With DD-PBE0 on HSE06 geometries, we obtain for a Be–S defect pair (Be_Si–S_C) in 4H-silicon carbide (4H polytype, charge +1, spin 1/2, on the hexagonal site of Si and the quasi-cubic site of C, about C1 symmetry, nucleus: S with 1 Be at 2.09 Å and 3 Si at 2.17 to 2.19 Å, part of the defect, 3.08 Å from the atom with the most spin) (remark: the isotropic part lacks core polarization) a ³³S Fermi contact hyperfine coupling of 3.14 MHz and an anisotropic ³³S hyperfine parameter b (A∥ = a + 2b) of 3.02 MHz.

With DD-PBE0 on HSE06 geometries, we obtain for a S–vacancy defect pair (S_O–V_O) in monoclinic gallium oxide (charge +1, spin 1/2, on the O site with 3 Ga at a mean 1.91 Å and the O site with 3 Ga at a mean 1.91 Å, about C1 symmetry, nucleus: S with 3 Ga at 2.19 to 2.37 Å, part of the defect, 2.78 Å from the atom with the most spin) (remark: this charge is never the stable one; the isotropic part lacks core polarization) a ³³S Fermi contact hyperfine coupling of 61.8 MHz and an anisotropic ³³S hyperfine parameter b (A∥ = a + 2b) of 6.00 MHz.

With DD-PBE0 on HSE06 geometries, we obtain for N on O's site next to S on O's site in alpha-quartz SiO2 (P3221) (charge 0, spin 1/2, about C1 symmetry, nucleus: S with 2 Si at 2.09 Å, part of the defect, 2.78 Å from the atom with the most spin) (remark: the isotropic part lacks core polarization) a ³³S Fermi contact hyperfine coupling of 32.6 MHz and an anisotropic ³³S hyperfine parameter b (A∥ = a + 2b) of 13.2 MHz.

Calculations on B on Ge's site next to S on Ge's site in diamond-cubic Ge (Fd-3m) (at the measured lattice, charge 0, spin 1/2, about Cs symmetry, nucleus: S with 1 B at 2.01 Å and 2 Ge at 2.46 Å, part of the defect, 2.96 Å from the atom with the most spin) with PBEsol on HSE06 geometries (remark: the isotropic part lacks core polarization) yield a ³³S Fermi contact hyperfine coupling of 161 MHz and an anisotropic ³³S hyperfine parameter b (A∥ = a + 2b) of 5.89 MHz.

With r2SCAN on HSE06 geometries, we obtain for S on O's site next to a vacancy of O in monoclinic HfO2 (P21/c) (charge -1, spin 1/2, on the O site with 3 Hf at a mean 2.08 Å and the O site with 3 Hf at a mean 2.08 Å, about C1 symmetry, nucleus: S with 4 Hf at 2.37 to 3.03 Å and 1 O at 2.72 Å, part of the defect, 2.37 Å from the atom with the most spin) (remark: this charge is never the stable one; the isotropic part lacks core polarization) a ³³S Fermi contact hyperfine coupling of -1.15 MHz and an anisotropic ³³S hyperfine parameter b (A∥ = a + 2b) of 0.65 MHz.